First-principles data

Calculations on Cu diffusion along the symmetric tilt grain boundary of hcp Ru with boundary plane (11-21) and tilt axis [1-100] with PBEsol (remark: the same calculation in r2SCAN missed its lab check) yield a migration barrier of the pair of substitutional Cu and a vacancy on Ru sites (along [1-100]) of 1.44 eV and a migration barrier of the pair of substitutional Cu and a vacancy on Ru sites (along [11-2-6]) of 1.44 eV.